First-principles data

## La3YIn4 (P4/mmm), neutral Y vacancy, 32-atom cell, from the pure elements
r2SCAN results
E_form: 1.61 eV

## Al2Ti2GeO9 (C2/m), neutral Li interstitial, 56-atom cell, from the pure elements
r²SCAN+rVV10 results
remark: doubtful: the cell isn't fully relaxed
E_form: -1.51 eV

## tetragonal calcium copper zinc germanide Ca2Cu4ZnGe3 (P-4m2), neutral Zn-on-Ca antisite defect, 30-atom cell, chemical potentials of the pure elements
r2SCAN results
remark: doubtful: it includes the strain energy of another functional's geometry
E_form: 3.13 eV

## GaAlSe3, neutral Se vacancy (next to 2 Al and 1 Ga) in a sheet, 60-atom cell, from the pure elements
MACE-MPA-0 (machine-learned potential) results
E_form: 2.18 eV

## tetragonal nickel indium telluride Ni5InTe (P4/mmm), neutral H interstitial defect, 28-atom cell, chemical potentials of the pure elements
HSE06 results
remark: doubtful: it includes the strain energy of another functional's geometry
E_form: 0.13 eV

## Ti2Rh9Zn (P4/mmm), neutral Zn vacancy, 48-atom cell, from the pure elements
PET-MAD-S 1.6 (machine-learned potential) results
E_form: 2.85 eV

## argyrodite ClLi6O5P, neutral native Cl interstitial, 52-atom cell, chemical potentials of the pure elements
BEEF-vdW results
remark: doubtful: it includes the strain energy of another functional's geometry
E_form: 6.81 eV

## Sc6SnSe5 (C2/m), neutral Se vacancy (site 1 of 3), 36-atom cell, from the pure elements
r²SCAN+D3(BJ) results
remark: doubtful: it includes the strain energy of another functional's geometry
E_form: 4.38 eV

## monoclinic AsIn8P6Sb (Pm), neutral native In interstitial, 32-atom cell, chemical potentials of the pure elements
PBEsol results
remark: doubtful
E_form: 2.64 eV

## Ni8CuSn2Sb (Cm), neutral Sb-on-Cu antisite, 48-atom cell, from the pure elements
r²SCAN+SOC results
remark: doubtful: it includes the strain energy of another functional's geometry
E_form: 1.54 eV

## triclinic Ta2Mo13 intermetallic (P-1), neutral Ta-on-Mo antisite defect (site 1 of 7), 30-atom host supercell, Mo-rich regime
HSE06 results
remark: doubtful: it includes the strain energy of another functional's geometry
E_form: -0.12 eV

## monoclinic Ca3Pd2Ag7 intermetallic (C2/m), neutral Pd vacancy, 36-atom cell, chemical potentials of the pure elements
r2SCAN results
E_form: 1.06 eV

## tetragonal Ag15In4Sn intermetallic (P4/mmm), neutral In vacancy (site 2 of 2), 40-atom cell, chemical potentials of the pure elements
BEEF-vdW results
remark: doubtful: it includes the strain energy of another functional's geometry
E_form: 0.29 eV

## tetragonal francium platinum hydride Fr2PtH4 (I4/mmm), neutral Pt vacancy, 28-atom cell, chemical potentials of the pure elements
PBEsol results
E_form: 4.40 eV

## tetragonal ScAu4Zn3 intermetallic (P4/mmm), neutral Zn vacancy (site 3 of 3), 32-atom cell, chemical potentials of the pure elements
WC results
remark: doubtful: it includes the strain energy of another functional's geometry
E_form: 1.31 eV

## hexagonal strontium hafnium arsenide SrHf3As4 (P63/mmc), neutral As vacancy (next to 6 Hf), 48-atom cell, chemical potentials of the pure elements
r²SCAN+D3(BJ) results
E_form: 3.32 eV

## In3Ga5N8 (Cm), neutral H interstitial, 32-atom cell, from the pure elements
r²SCAN+rVV10 results
remark: doubtful: it includes the strain energy of another functional's geometry
E_form: 1.82 eV

## orthorhombic CaMg4Rh intermetallic (Pmma), neutral Ca vacancy, 48-atom cell, chemical potentials of the pure elements
PBEsol results
E_form: 2.19 eV

## trigonal Au3Ag7In2 intermetallic (P3m1), neutral Ag vacancy (site 5 of 7), 48-atom cell, chemical potentials of the pure elements
PBEsol results
E_form: 0.87 eV

## Pb2FeTaO6 (Amm2), neutral Pb vacancy, 30-atom cell, from the pure elements
rMS-RPBEl results
remark: not the ground state; doubtful: it includes the strain energy of another functional's geometry
E_form: 1.94 eV

## Y2TeSe (R3m), neutral Te-on-Se antisite, 28-atom cell, from the pure elements
r²SCAN+SOC results
remark: doubtful: it includes the strain energy of another functional's geometry
E_form: 1.30 eV

## orthorhombic Fe3Ir13 intermetallic (Amm2), neutral Ir vacancy (site 2 of 7), 32-atom host supercell, Ir-rich regime
PBEsol results
E_form: 2.21 eV

## SrIrSi (P4/nmm), neutral H interstitial, 24-atom cell, from the pure elements
LDA results
remark: doubtful: it includes the strain energy of another functional's geometry
E_form: -0.67 eV

## rhombohedral Al4InP4Sb (R3m), neutral P vacancy (site 1 of 4), 40-atom cell, chemical potentials of the pure elements
r²SCAN+D3(BJ)-ATM results
E_form: 2.76 eV